Simulation summary

When intermetallic Ba2PtIn3 (space group #8) is calculated with phonons alone in PBEsol, at 300 K, the electronic mean free path ℓ at T = 300 K is 7.3 nm.